1. HfZrN<sub>2</sub> in #59, (100) face, film 9.4 angstroms in thickness: GGA-PBE electronic density of states near the Fermi level (within about 0.2 eV) 0.512 states/eV per atom
2. VW<sub>3</sub> in #65: PET-MAD-S 1.6 (machine-learned potential) formation energy from the elements -0.07 eV per atom
3. CdZnTe<sub>2</sub> in #8, (010) face, film 8.8 angstroms in thickness: HSE06@PBE ionisation energy 5.70 eV
4. Au<sub>2</sub>Cu<sub>5</sub> in #12, (100) face, film 4.4 angstroms in thickness: GGA-PBEsol specific surface energy 1.48 J m⁻²